{"formula": "TiCoNi₂Si₈", "sg": "Cmmm", "xc": "GGA-PBEsol", "E_form [eV atom⁻¹]": -0.3}
{"formula": "Ge₃N₄", "sg": "I-43d", "xc": "GGA-PBEsol", "remark": "doubtful", "E_form [eV atom⁻¹]": -0.1, "experimental value": "Ge3N4 (phase not stated): formation enthalpy = -15.7 kcal/mol (298 K)"}